First-principles data

Q: What does r2SCAN+D4 give for Nb3SeBr7 (#156)?
A: The mass density is 5.26 g cm⁻³ and the energy above the convex hull of competing phases is -55 meV atom⁻¹.